According to r2SCAN+rVV10, Pb6SeSTe4 (space group C2/m) (remark: doubtful: it includes the strain energy of another functional's geometry) has a mixing enthalpy with respect to P3̄m1 Pb₃SeTe₂ and P3̄m1 Pb₃STe₂ of 0.966 meV atom⁻¹.